r2SCAN predicts that SrZnSbAs (space group P4/nmm) has a crystal density of 5.74 g/cm^3, a formation energy with respect to competing phases of 37 meV/atom, a cohesive energy (E_coh) of 2.95 eV atom⁻¹ and a total DOS at the Fermi energy of 0.10 per eV per atom.
r2SCAN gives MgTiB4 (space group P6/mmm) a bulk resistivity at room temperature of 6.9 μΩ cm.
r2SCAN+rVV10 gives PbBi2S4 (space group Imma, orthorhombic) a calculated band gap Eg of 0.26 eV.
PBEsol predicts that NiAgSn2 (space group P-3m1, trigonal) has a square-wire resistivity ρ (w = 8 nm, T = 300 K) of 17.2 μΩ cm.
r2SCAN predicts that interstitial Sr in Co3OsSb12 (space group R-3) has an interstitial strontium binding energy of 2.38 eV, an effective volume of one added strontium atom of 10.4 Å3 and a total magnetic moment of the cell with one extra Sr atom relative to the pristine cell of 0.95 μ_B.
r2SCAN predicts that B20 CoSi (space group P213) has a width of the energy window where the principal components of Re ε differ in sign of 0.00 eV, a CIE 1976 a,b chroma of 3, a CIE L* of 72, a CIELAB red–green component of -3, a CIELAB yellow-blue coordinate b* of 1 and a solar-weighted absorptance of a planar surface of 54 %.
r2SCAN gives tungstic oxide (space group R3c, rhombohedral) a formation energy per atom of -2.30 eV atom⁻¹. Measurements on WO3 (yellow, P21/c) find a formation enthalpy of -840 kJ/mol (298 K).
r2SCAN, from the optical spectrum gives ScHfTi2N4 (space group P4/mmm, tetragonal) an ωp,intra of 6.87 eV.